{"compound": "LaYSc2Au4Al4", "space_group": "C2/m, no. 12", "method": "GGA-PBEsol", "remark": "without LO-TO splitting", "highest optical phonon frequency at Γ [1/cm]": 335}
{"compound": "Sr2AsI", "space_group": "R-3m, no. 166", "method": "GGA-PBEsol", "formation energy per atom [eV/atom]": -1.54}
{"compound": "HfTa3Rh4", "space_group": "Cm", "system": "-0.8% biaxial strain in the (001) plane", "method": "vdW-DF3-opt2", "density of electronic states g(E) within roughly 0.2 eV on either side of the Fermi level [states/eV per atom]": 0.759}
{"compound": "Cu4ZrS4", "space_group": "I-42m", "method": "MS-B86bl", "calculated VBM–CBM gap [eV]": 1.85}
{"compound": "cesium hexaiodotellurate(IV)", "space_group": "Fm-3m, no. 225", "method": "r2SCAN50", "calculated lowest direct band-gap energy E_dir [eV]": 4.122}
{"compound": "FeCo3Ni2", "space_group": "P2/m, no. 10", "method": "optB86b-vdW", "density of electronic states g(E) within roughly 0.2 eV on either side of the Fermi level [states/eV per atom]": 1.080, "spin polarization around the Fermi energy [%]": -68.53, "largest local magnetic moment (spin contribution) [μB]": 2.421}
{"compound": "GaInAs2", "space_group": "R-3m", "method": "GGA-PBEsol", "density of electronic states g(E) within roughly 0.2 eV on either side of the Fermi level [states/eV per atom]": 0.537, "mean carrier speed at the Fermi energy [10⁵ m/s]": 7.989, "polarization-averaged intraband plasma energy [eV]": 7.705, "Drude ħω_p (ab-plane component) [eV]": 7.696, "c-axis Drude plasma frequency [eV]": 7.722, "product of resistivity and electron mean free path, averaged over directions [10⁻¹⁶ Ω m²]": 7.931}
{"compound": "stannic sulfide", "space_group": "Fd-3m, no. 227", "method": "r2SCAN+D3(BJ)", "energy relative to the 1T phase [meV/atom]": 1.96}
{"compound": "10H-zinc monosulfide", "space_group": "P63mc, no. 186", "experimental value": "ZnS (β, F-43m): band gap 3.54 eV (300 K)", "method": "HSEsol", "calculated VBM–CBM gap [eV]": 3.25}
{"compound": "VGa", "space_group": "Cmcm", "system": "-0.75% biaxial strain in the (001) plane", "method": "r2SCAN meta-GGA", "lowest optical phonon frequency at Γ (imaginary shown as negative) [1/cm]": 26.11}
{"compound": "Fe3GaPb2", "space_group": "P6/mmm", "method": "HSE06 hybrid DFT", "calculated VBM–CBM gap [eV]": 0.00}
{"compound": "TiMnCoSn", "space_group": "F-43m, no. 216", "method": "MACE-MPA-0 (machine-learned potential)", "formation energy per atom [eV/atom]": -0.25}